| Compound | Symmetry | Theory | Remark | Result |
|---|---|---|---|---|
| monoclinic Cu(C₄H₄N₂)(SCN) | P2₁ | r²SCAN+SOC | - | undoped carriers of each sign (900 K) 1.7e+17 per cm³ |
| Cd4TeSe3 | Pmm2 | r²SCAN+SOC | The undoped crystal's own electrons and holes change the coefficient by 10 μV/K or more up to 10¹⁸ per cm³ at 900 K, and the second set's often at heavier doping and lower temperature too. Those values hang on the gap, and on giving electrons and holes the same relaxation time. r2SCAN usually makes a gap too narrow. HSE06 gives these bands a gap of 1.16 eV | undoped carriers of each sign (600 K) 6.9e+15 per cm³; undoped carriers of each sign (900 K) 1.7e+17 per cm³ |